Calculated properties

* orthorhombic Au2PtNb2 in Immm, No. 71: r2SCAN ρλ along the worst axis 22.0 ×10⁻¹⁶ Ω m²
* tetragonal InCs4Cl5 in I4, No. 79: r2SCAN+rVV10 shifted to the HSE06 gap long-wavelength index of refraction 1.71, high-frequency dielectric constant 2.94, refractive index at 589 nm 1.76, Δn(λ → ∞) 0.007, birefringence at 589 nm 0.010, V-number 23
* tetragonal ordered Ba0.25Sr0.75In in P4/mmm, No. 123: r2SCAN formation energy per atom -0.53 eV atom⁻¹
* tetragonal ZnAu7Sr2 in P-4m2, No. 115: r2SCAN Drude plasma frequency 4.35 eV, Fermi-surface rms average of vF 5.71 ×10⁵ m/s, ρ·λ 16.9 ×10⁻¹⁶ Ω m², ωp,min 3.98 eV, largest intraband plasma frequency 5.00 eV, ρλ along the most favorable axis 12.7 ×10⁻¹⁶ Ω m²
* monoclinic Ce2CaRb2Se6 in C2/m, No. 12: r2SCAN+rVV10 energy above the convex hull 54 meV per atom, cohesive energy 4.47 eV atom⁻¹, calculated density 4.31 g/cm³
* Ca3MgPd8 in R3m: r2SCAN formation energy per atom -0.64 eV atom⁻¹
* hexagonal CuRhBa2Sb2 in P-6m2, No. 187: r2SCAN+rVV10 ε2^inter(0.5 eV) 9.9, ε2^inter(0.75 eV) 4.2, ε2^inter(1 eV) 21, ε2^inter(1.25 eV) 6.7, ε2^inter(1.5 eV) 7.5, ε2^inter(2 eV) 8.3
* MgRh2In in Fm-3m: r2SCAN stiffness coefficient c11 236 GPa, stiffness coefficient c12 115 GPa, stiffness coefficient c44 96.0 GPa
* hexagonal Cr3Sr5O12Cl in P6_3, No. 173: r2SCAN+U T_Curie 6.2 K, mean-field transition temperature TMF 7.8 K, paramagnetic Curie temperature θp 7.8 K, magnon band width 6.9 meV, spin-wave stiffness 21 meV Å², exchange stiffness 0.08 pJ/m
* tetragonal CaTlCs2Cl5 in P4/mmm, No. 123: r2SCAN+rVV10 conduction-band density-of-states effective mass 2.2 m0, electron effective density of states (Nc) at 300 K 8.2e+19 cm^-3, ΔE to next CB 1.21 eV, effective hole mass 1.4 m0, m*_DOS,h 2.0 m0, valence band effective density of states Nv at 300 K 7.3e+19 cm^-3
* monoclinic RbCsSiTe2Se in C2/m, No. 12: r2SCAN+rVV10 mean net atomic charge of Cs from Bader analysis 0.78 e, mean net atomic charge of Rb from Bader analysis 0.80 e, mean net atomic charge of Si from Bader analysis 1.46 e, mean net atomic charge of Te from Bader analysis -0.92 e, mean net atomic charge of Se from Bader analysis -1.21 e
* monoclinic Mn6O5F7 in C2, No. 5: r2SCAN+U volume 11.3 Å3/atom